Computed values

Formula; Symmetry; Theory; Remark; Result
Zn₂SiSe₄; I4̄2m, No. 121; an optimally tuned hybrid (PBE-based, with a spin-orbit correction); -; theoretical lowest direct band gap minus fundamental band gap from the optimally tuned hybrid 0.00 eV
Ag₂S (disilver sulfide); Cmcm, No. 63; an optimally tuned hybrid (PBE-based, with a spin-orbit correction); -; theoretical lowest direct band gap minus fundamental band gap from the optimally tuned hybrid 0.42 eV
SrMg2V2O8; I41cd; an optimally tuned hybrid (PBE-based, with a spin-orbit correction); -; theoretical lowest direct band gap minus fundamental band gap from the optimally tuned hybrid 0.07 eV
stibnite Sb2S3; Pnma; an optimally tuned hybrid (PBE-based, with a spin-orbit correction); -; theoretical lowest direct band gap minus fundamental band gap from the optimally tuned hybrid 0.11 eV
ZnCu₂SiTe₄; I4̄, No. 82; an optimally tuned hybrid (PBE-based, with a spin-orbit correction); -; theoretical lowest direct band gap minus fundamental band gap from the optimally tuned hybrid 0.22 eV
stannite-type GaZn₂CuS₄; -; an optimally tuned hybrid (PBE-based, with a spin-orbit correction); -; theoretical lowest direct band gap minus fundamental band gap from the optimally tuned hybrid 0.00 eV
V₂O₅ (divanadium pentoxide); Pnma, No. 62; an optimally tuned hybrid (PBE-based); -; "theoretical lowest direct band gap minus fundamental band gap from the optimally tuned hybrid 0.16 eV; tuned short-range Hartree–Fock exchange fraction 19.3 %; second central moment of the Wannier function used in the tuning procedure 1.07 Å²"
Cu₃NdS₃; P3̄1m, No. 162; an optimally tuned hybrid (PBE-based); 4f levels left out; "theoretical lowest direct band gap minus fundamental band gap from the optimally tuned hybrid 0.38 eV; tuned short-range Hartree–Fock exchange fraction 24.4 %; second central moment of the Wannier function used in the tuning procedure 3.25 Å²"
Ga₂Ag₂Te₃Se; C2, No. 5; an optimally tuned hybrid (PBE-based, with a spin-orbit correction); -; theoretical lowest direct band gap minus fundamental band gap from the optimally tuned hybrid 0.00 eV
4H-carborundum; P6₃mc, No. 186; an optimally tuned hybrid (PBE-based); -; "theoretical lowest direct band gap minus fundamental band gap from the optimally tuned hybrid 1.23 eV; tuned short-range Hartree–Fock exchange fraction 24.9 %; second central moment of the Wannier function used in the tuning procedure 2.03 Å²"
Sn₃BaS₄; Pm, No. 6; an optimally tuned hybrid (PBE-based, with a spin-orbit correction); -; theoretical lowest direct band gap minus fundamental band gap from the optimally tuned hybrid 0.02 eV
SnGaLiSe₄; I4̄, No. 82; an optimally tuned hybrid (PBE-based, with a spin-orbit correction); -; theoretical lowest direct band gap minus fundamental band gap from the optimally tuned hybrid 0.00 eV
TiO(SO₄) (titanium oxide sulfate); Pnma, No. 62; an optimally tuned hybrid (PBE-based); -; "theoretical lowest direct band gap minus fundamental band gap from the optimally tuned hybrid 0.00 eV; tuned short-range Hartree–Fock exchange fraction 20.5 %; second central moment of the Wannier function used in the tuning procedure 1.12 Å²"
Cu₂SiS₃; Cmc2₁, No. 36; an optimally tuned hybrid (PBE-based, with a spin-orbit correction); -; theoretical lowest direct band gap minus fundamental band gap from the optimally tuned hybrid 0.24 eV
GaLa₂N₃; C2/c, No. 15; an optimally tuned hybrid (PBE-based, with a spin-orbit correction); -; theoretical lowest direct band gap minus fundamental band gap from the optimally tuned hybrid 0.13 eV
Ag₃PS₄ (silver orthothiophosphate); Pmn2₁, No. 31; an optimally tuned hybrid (PBE-based, with a spin-orbit correction); -; theoretical lowest direct band gap minus fundamental band gap from the optimally tuned hybrid 0.00 eV